compound; case; theory; remark; initial-state Zn 1s core-level binding energy shift relative to the Zn average in the defect-free film [eV]; initial-state Zn 1s core-level shift (CLS) from the same atom's binding energy in the pristine structure [eV]
amorphous Ga-Zn oxide (Ga:Zn = 1:5); "Zn atom (bonded to 4 O; to 5 O without the defect; 3.42 Å from the defect) at interstitial H (charge -1; as a hydroxyl; nearest metals Zn at 2.3 Å, Zn at 2.5 Å, Zn at 2.8 Å, Zn at 3.0 Å and Zn at 3.4 Å)"; DFT-r2SCAN; "not checked against measurements; a learned potential made the glass; metals trap two of the electrons, and in HSE06 such forms are almost never as stable as charge +1; includes a lasting rearrangement of the glass; without the cell's charged background, about 0.2 eV higher per unit of positive charge; with the core hole its sign may differ"; 0.01; 0.27
Ga-Zn-O in the amorphous phase (Ga:Zn at. ratio 1:2); "Zn atom (bonded to 3 O; 2.12 Å from the defect) at an O vacancy holding one H (charge +1; as H on metal; the missing O was bonded to 4 Zn; nearest metals Zn at 1.7 Å, Zn at 1.9 Å, Zn at 2.1 Å, Zn at 2.4 Å and Zn at 3.4 Å)"; DFT-r2SCAN; "not checked against measurements; a learned potential made the glass; without the cell's charged background, about 0.2 eV higher per unit of positive charge; with the core hole its sign may differ"; 1.05; 0.12
In-Zn-O in the amorphous phase (In:Zn at. ratio 1:2); "Zn atom (bonded to 5 O; 3.94 Å from the defect) at an O vacancy holding two H (charge 0; as two H on metals; the missing O was bonded to 1 In and 3 Zn; nearest metals Zn at 1.9 Å, Zn at 2.0 Å, In at 2.1 Å, Zn at 2.7 Å and Zn at 2.9 Å)"; DFT-r2SCAN; "not checked against measurements; a learned potential made the glass; with the core hole its sign may differ"; -0.47; -0.12
In-Zn-O in the amorphous phase (In:Zn at. ratio 1:3); "Zn atom (bonded to 4 O; 2.80 Å from the defect) at an O vacancy holding one H (charge -1; as H on metal; the missing O was bonded to 1 In and 3 Zn; nearest metals Zn at 1.3 Å, In at 2.0 Å, Zn at 2.1 Å, Zn at 2.3 Å and Zn at 3.1 Å)"; DFT-r2SCAN; "not checked against measurements; a learned potential made the glass; it may ionize in a larger cell; metals trap two of the electrons, and in HSE06 such forms are almost never as stable as charge +1; without the cell's charged background, about 0.2 eV higher per unit of positive charge; with the core hole its sign may differ"; 0.03; 0.09
glassy InGaZnO4; "Zn atom (bonded to 4 O; 3.97 Å from the defect) at an O vacancy with one H 2.3 Å away (charge +1; as H on metal; the missing O was bonded to 1 In, 1 Ga and 2 Zn; the metals nearest to the vacant site are Ga at 2.0 Å, Zn at 2.2 Å, Zn at 2.4 Å, In at 3.0 Å and Ga at 3.1 Å)"; DFT-r2SCAN; "not checked against measurements; a learned potential made the glass; without the cell's charged background, about 0.2 eV higher per unit of positive charge; with the core hole its sign may differ"; -0.23; 0.27
amorphous Ga-Zn oxide (Ga:Zn = 2:1); "Zn atom (bonded to 4 O; 3.89 Å from the defect) at an O vacancy (charge 0; the missing O was bonded to 2 Ga and 1 Zn; nearest metals Ga at 1.5 Å, Ga at 1.6 Å, Zn at 1.6 Å, Zn at 3.7 Å and Ga at 3.8 Å)"; DFT-r2SCAN; "not checked against measurements; a learned potential made the glass; with the core hole its sign may differ"; 0.50; -0.06
In-Zn-O in the amorphous phase (In:Zn at. ratio 5:1); "Zn atom (bonded to 4 O; 3.91 Å from the defect) at an O vacancy holding two H (charge +2; as one H on metal and a hydroxyl; the missing O was bonded to 3 In; nearest metals In at 2.0 Å, In at 2.3 Å, In at 2.7 Å, Zn at 2.8 Å and In at 3.5 Å)"; DFT-r2SCAN; "not checked against measurements; a learned potential made the glass; without the cell's charged background, about 0.2 eV higher per unit of positive charge; with the core hole its sign may differ"; -0.33; 0.12
amorphous 1:1:2 indium-gallium-zinc oxide; "Zn atom (bonded to 4 O; 3.30 Å from the defect) at an O vacancy with one H 4.3 Å away (charge -1; as H on metal; the missing O was bonded to 2 In and 2 Zn; the metals nearest to the vacant site are In at 1.7 Å, Zn at 1.9 Å, Zn at 2.0 Å, Zn at 2.6 Å and Zn at 3.3 Å)"; DFT-r2SCAN; "not checked against measurements; a learned potential made the glass; it may ionize in a larger cell; metals trap two of the electrons, and in HSE06 such forms are almost never as stable as charge +1; includes a lasting rearrangement of the glass; without the cell's charged background, about 0.2 eV higher per unit of positive charge; with the core hole its sign may differ"; 0.14; -0.22
amorphous In-Ga-Zn oxide (In:Ga:Zn = 2:1:2); "Zn atom (bonded to 5 O; 3.52 Å from the defect) at interstitial H (charge +1; as a hydroxyl; nearest metals Ga at 2.4 Å, Zn at 2.4 Å, Ga at 2.9 Å, Zn at 3.0 Å and In at 3.3 Å)"; DFT-r2SCAN; "not checked against measurements; a learned potential made the glass; without the cell's charged background, about 0.2 eV higher per unit of positive charge; with the core hole its sign may differ"; -0.09; 0.05
In-Zn-O in the amorphous phase (In:Zn at. ratio 1:1); "Zn atom (bonded to 6 O; 3.81 Å from the defect) at an O vacancy (charge 0; the missing O was bonded to 1 In and 3 Zn; nearest metals In at 1.9 Å, Zn at 2.0 Å, Zn at 2.3 Å, Zn at 2.4 Å and In at 2.9 Å)"; DFT-r2SCAN; "not checked against measurements; a learned potential made the glass; it may ionize in a larger cell; with the core hole its sign may differ"; -0.40; 0.09
In-Zn-O in the amorphous phase (In:Zn at. ratio 2:1); "Zn atom (bonded to 4 O; 2.43 Å from the defect) at interstitial H (charge +1; as a hydroxyl; nearest metals Zn at 2.4 Å, In at 2.6 Å, In at 2.7 Å, In at 2.7 Å and Zn at 3.0 Å)"; DFT-r2SCAN; "not checked against measurements; a learned potential made the glass; includes a lasting rearrangement of the glass; without the cell's charged background, about 0.2 eV higher per unit of positive charge; with the core hole its sign may differ"; -0.19; 0.07
amorphous Ga-Zn oxide (Ga:Zn = 1:1); "Zn atom (bonded to 4 O; 3.49 Å from the defect) at an O vacancy holding one H (charge -1; as H on metal; the missing O was bonded to 2 Ga and 2 Zn; nearest metals Ga at 1.1 Å, Ga at 1.7 Å, Zn at 2.3 Å, Zn at 2.4 Å and Zn at 3.5 Å)"; DFT-r2SCAN; "not checked against measurements; a learned potential made the glass; metals trap two of the electrons; without the cell's charged background, about 0.2 eV higher per unit of positive charge; with the core hole its sign may differ"; -0.36; -0.03
amorphous In-Zn oxide (In:Zn = 1:5); "Zn atom (bonded to 4 O; 2.82 Å from the defect) at interstitial H (charge +1; as a hydroxyl; nearest metals Zn at 2.4 Å, Zn at 2.4 Å, Zn at 2.5 Å, Zn at 2.8 Å and Zn at 2.8 Å)"; DFT-r2SCAN; "not checked against measurements; a learned potential made the glass; without the cell's charged background, about 0.2 eV higher per unit of positive charge; with the core hole its sign may differ"; -0.20; -0.13
amorphous 5:1:6 indium-gallium-zinc oxide; "Zn atom (bonded to 4 O; 2.81 Å from the defect) at interstitial H (charge -1; as a hydroxyl; nearest metals In at 2.7 Å, Zn at 2.7 Å, Ga at 2.8 Å, Zn at 2.8 Å and Zn at 3.3 Å)"; DFT-r2SCAN; "not checked against measurements; a learned potential made the glass; it may ionize in a larger cell; metals trap two of the electrons, and in HSE06 such forms are almost never as stable as charge +1; without the cell's charged background, about 0.2 eV higher per unit of positive charge; with the core hole its sign may differ"; -0.36; 0.13
amorphous Ga-Zn oxide (Ga:Zn = 5:1); "Zn atom (bonded to 4 O; to 6 O without the defect; 2.60 Å from the defect) at an O vacancy (charge 0; the missing O was bonded to 3 Ga and 1 Zn; nearest metals Ga at 1.4 Å, Ga at 1.8 Å, Zn at 2.6 Å, Ga at 2.8 Å and Ga at 3.5 Å)"; DFT-r2SCAN; "not checked against measurements; a learned potential made the glass; includes a lasting rearrangement of the glass; with the core hole its sign may differ"; -0.07; -0.07
amorphous In-Ga-Zn oxide (In:Ga:Zn = 1:3:6); "Zn atom (bonded to 4 O; 3.96 Å from the defect) at an O vacancy holding one H (charge +1; as H on metal; the missing O was bonded to 1 Ga and 2 Zn; nearest metals Zn at 1.8 Å, Ga at 1.8 Å, Ga at 2.8 Å, Zn at 2.9 Å and Zn at 3.4 Å)"; DFT-r2SCAN; "not checked against measurements; a learned potential made the glass; without the cell's charged background, about 0.2 eV higher per unit of positive charge; with the core hole its sign may differ"; 0.39; 0.04
amorphous 2:1:3 indium-gallium-zinc oxide; "Zn atom (bonded to 5 O; to 4 O without the defect; 3.97 Å from the defect) at an O vacancy holding two H (charge 0; as two H on metals; the missing O was bonded to 4 In; nearest metals In at 2.2 Å, In at 2.3 Å, In at 2.4 Å, In at 2.8 Å and Zn at 3.0 Å)"; DFT-r2SCAN; "not checked against measurements; a learned potential made the glass; with the core hole its sign may differ"; -0.08; 0.25
amorphous 5:1:3 indium-gallium-zinc oxide; "Zn atom (bonded to 4 O; 3.64 Å from the defect) at an O vacancy holding two H (charge 0; as two H on metals; the missing O was bonded to 2 In, 1 Ga and 1 Zn; nearest metals Zn at 2.1 Å, Ga at 2.1 Å, In at 2.2 Å, In at 2.3 Å and In at 3.4 Å)"; DFT-r2SCAN; "not checked against measurements; a learned potential made the glass; with the core hole its sign may differ"; -0.33; -0.10
amorphous 4:1:1 indium-gallium-zinc oxide; "Zn atom (bonded to 3 O; to 4 O without the defect; 1.71 Å from the defect) at an O vacancy with one H 4.2 Å away (charge -1; as H on metal; the missing O was bonded to 1 In and 2 Ga; the metals nearest to the vacant site are Zn at 1.7 Å, In at 1.8 Å, In at 2.3 Å, In at 2.4 Å and Ga at 3.5 Å)"; DFT-r2SCAN; "not checked against measurements; a learned potential made the glass; metals trap two of the electrons, and in HSE06 such forms are almost never as stable as charge +1; without the cell's charged background, about 0.2 eV higher per unit of positive charge; with the core hole its sign may differ"; 0.97; 0.75
amorphous 1:1:4 indium-gallium-zinc oxide; "Zn atom (bonded to 4 O; 3.49 Å from the defect) at an O vacancy with one H 4.2 Å away (charge -1; as H on metal; the missing O was bonded to 1 In and 3 Zn; the metals nearest to the vacant site are Ga at 1.5 Å, In at 1.8 Å, Zn at 2.5 Å, Zn at 2.6 Å and Zn at 3.3 Å)"; DFT-r2SCAN; "not checked against measurements; a learned potential made the glass; metals trap two of the electrons, and in HSE06 such forms are almost never as stable as charge +1; without the cell's charged background, about 0.2 eV higher per unit of positive charge; with the core hole its sign may differ"; 0.15; 0.00
amorphous 1:4:1 indium-gallium-zinc oxide; "Zn atom (bonded to 4 O; to 5 O without the defect; 3.26 Å from the defect) at interstitial H (charge +1; as a hydroxyl; nearest metals Ga at 2.3 Å, Ga at 2.4 Å, Zn at 2.5 Å, Zn at 2.6 Å and Ga at 3.1 Å)"; DFT-r2SCAN; "not checked against measurements; a learned potential made the glass; without the cell's charged background, about 0.2 eV higher per unit of positive charge; with the core hole its sign may differ"; 0.33; 0.31